With SevenNet-0 (machine-learned potential), we obtain for Ti₉InGa₂N₃ in P-3m1 (remark: doubtful: the cell and its end members may not have kept one structure) an energy of mixing from Ti3InN and Ti3GaN in the Pm-3m structure of 5.632 meV/atom.